{"compound": "clean amorphous HfO2 surface", "system": "surface Hf atom (bonded to 5 O, and to O of the adsorbate; 1.9 Å below the adsorbate-free surface's top heavy atom) beside reacted MeOH (split into CH3O (on Hf) and H (on O)), adsorbed at an areal density of 0.84/nm²", "method": "HSE06 ΔSCF on r²SCAN+rVV10 geometries", "remark": "its lab check passed, but had no case like this; one small patch, and a learned potential made the glass; other products may be lower; less sure for a transition metal in a compound", "ΔEB(Hf 4f7/2) relative to the substrate line [eV]": -0.43}